HSE06 (partly with r2SCAN force constants) + T-matrix and Boltzmann transport run on β-gallium(III) oxide in C2/m, F_i, direction-averaged, q = -1, n_def = 1e20 cm⁻³, carrier-phonon scattering not included (remark: the same calculation in r2SCAN missed its lab check on dopants that give free carriers; the defect's scattering is probably a little low; probably a little high, from the phonon mesh) finished: drop in κ_lat at T = 300 K = 12 %, defect-induced thermal resistivity at 300 K = 8.3 m K/kW
HSE06 (partly with r2SCAN force constants) + T-matrix and Boltzmann transport run on C in Fd-3m, Cd on C's site, charge +1, 3 unpaired electrons, no free-carrier scattering, 1e20 defects/cm³ (remark: the same calculation in r2SCAN missed its lab check on dopants that give free carriers; leaves out scattering by the defect's spin or reorientation; from a small supercell, whose images affect the defect strongly) finished: drop in κ_lat at T = 300 K = 79 %, defect-induced thermal resistivity at 300 K = 1.5 m K/kW
HSE06 (partly with r2SCAN force constants) + T-matrix and Boltzmann transport run on zinc blende aluminum antimonide, H_Sb, q = -2, H relaxed into a vacancy–H_i-like complex, phonon–electron scattering omitted, n_def = 1 × 10^20 cm^-3 (remark: the same calculation in r2SCAN missed its lab check on dopants that give free carriers; the defect's scattering is probably a little low; from a small supercell, whose images affect the defect strongly; rough, as an atom is too loosely held to be harmonic) finished: drop in κ_lat at T = 300 K = 89 %, defect-induced thermal resistivity at 300 K = 120 m K/kW
PBEsol (partly with r2SCAN force constants) + T-matrix and Boltzmann transport run on silicon-I, Re_Si, q = -1, n_def = 1 × 10²⁰ cm⁻³, no scattering by free carriers (remark: the same calculation in r2SCAN missed its lab check on dopants that give free carriers; from a small supercell, whose images affect the defect strongly) finished: drop in κ_lat at T = 300 K = 63 %, defect-induced thermal resistivity at 300 K = 13 m K/kW